- BiLaBa3S6 [R-3c]: r2SCAN+rVV10 volume 29 Å³ per atom
- Ba3Si2As4 [C2/c]: r2SCAN and r2SCAN+rVV10 static dielectric constant 18